Computed values

crystal & symmetry & theory & reflectance (450 nm) [%] & reflectance (550 nm) [%] & reflectance (633 nm) [%] & reflectance (650 nm) [%] \\
\hline
Ag$_{2}$InSn & P4/mmm & r²SCAN & 72 & 71 & 77 & 78 \\
SrScAg2 & P4/mmm & r²SCAN & 44 & 49 & 43 & 44 \\
LaPd$_{4}$Sn$_{3}$Sr$_{2}$ & P$\bar{4}$m2 & r²SCAN & 41 & 48 & 49 & 51 \\
GeLa$_{2}$Te & Pmmn & r²SCAN+rVV10 & 35 & 34 & 35 & 35 \\
AsC$_{2}$GaV$_{4}$ & P$\bar{6}$m2 & r²SCAN & 46 & 56 & 52 & 52 \\
GaSb$_{2}$Ti$_{5}$ & I4/mcm & r²SCAN & 42 & 44 & 47 & 48 \\
CaIn$_{2}$Sb$_{2}$ & P6$_{3}$/mmc & r²SCAN+rVV10 & 52 & 48 & 45 & 44 \\
Zr2Ni2Bi & P4/mbm & r²SCAN & 56 & 54 & 54 & 55 \\
As$_{2}$S$_{3}$Sc$_{6}$Si & C2/m & r²SCAN & 34 & 36 & 36 & 36 \\
Ca$_{2}$IrZn$_{6}$ & P$\bar{3}$m1 & r²SCAN & 60 & 64 & 65 & 65 \\
LuMg$_{2}$ Laves phase & - & r²SCAN & 61 & 48 & 57 & 62 \\
Au$_{5}$La$_{6}$Sn & Cmmm & r²SCAN & 50 & 57 & 61 & 61 \\
Rh$_{2}$YZn$_{4}$ & P4$_{2}$/mnm & r²SCAN & 58 & 60 & 62 & 62 \\
NNi$_{4}$Pd & C2/c & r²SCAN & 54 & 57 & 60 & 60 \\
Ti3Mo2Ir & Cmmm & r²SCAN & 53 & 59 & 59 & 60 \\
Y4ZnS2 & Cmcm & r²SCAN & 39 & 41 & 42 & 44 \\